First-principles data

tetragonal Mg$_{3}$ZrCd$_{4}$ in P4/mmm by r²SCAN -> nearest neighbours (Mg–Cd) 3.00 Å, nearest neighbours (Zr–Cd) 3.03 Å